MgIn2Se4 (R-3m, rhombohedral) / r²SCAN+rVV10 / rigidity modulus 16 GPa / Young's modulus E 41 GPa
Li2GeN2 (I-42d, tetragonal) / r2SCAN meta-GGA / bulk modulus B0 111 GPa
ordered Sn0.25Ge0.5Si0.25 (I-42d, tetragonal) / the study of doping limits (r²SCAN, against HSE06's band edges) / depth of the n-type pinning level below the bottom of the conduction band -0.33 eV / p-type doping limit above the VBM -1.38 eV
GaBF4 (I-42m), (310) surface / r2SCAN meta-GGA (remark: perhaps lowered by a distortion) / surface energy γ 0.1 J m-2
Sr2NBr (R-3m) / HSE06 hybrid DFT / calculated electronic band gap 2.9 eV
Ta4BS5 (C2/m, monoclinic) / r²SCAN+rVV10 / rigidity modulus 70 GPa / Young's modulus E 169 GPa
Li15Ge4 (I-43d, cubic) / r2SCAN meta-GGA / crystal density 2.15 g cm⁻³ / E_hull (compound itself excluded from the hull) -11 meV/atom / atomization energy per atom 2.42 eV per atom / total density of states (TDOS) at EF 0.33 per eV per atom
Mn3FeGe2 (Amm2) / r²SCAN+rVV10 / volume 14 Å^3/atom
Cd2Sn2Sb3N (C2) / r²SCAN+rVV10 / volume 28 Å^3/atom
Ni2TiSi(110) (Fm-3m, cubic) / RPBE (remark: on (110), O next to Ti, H to Ni and Ti) / activation barrier Ea for H2O(ads) dissociation calculated with the RPBE functional 0.37 eV / RPBE energy of the H2O dissociation transition state relative to the gas-phase molecule and clean surface -0.334 eV / E_ads(dissociated H2O, adjacent fragments, RPBE) -1.83 eV
CaBi2O4 (C2/c, monoclinic) / r2SCAN meta-GGA / rigidity modulus 21 GPa / Young's modulus E 52 GPa
Co16PtSi15 (Fm-3m, cubic) / r2SCAN meta-GGA / ΔEf -0.3 eV per atom
Ta3Al2N (P4132, cubic) / GGA-PBEsol / ΔEf -0.7 eV per atom
SrP2 (P21/c, monoclinic) / HSE06 hybrid DFT / net magnetic moment μ 0.0 μ_B/atom
SrGa2B2O7 (Cmcm), neutral O vacancy, O-rich / r²SCAN+rVV10 / energy of formation 4.6 eV
Ruddlesden-Popper Sr3Fe2O6 (I4/mmm, tetragonal) / HSE06 hybrid DFT / calculated electronic band gap 3.2 eV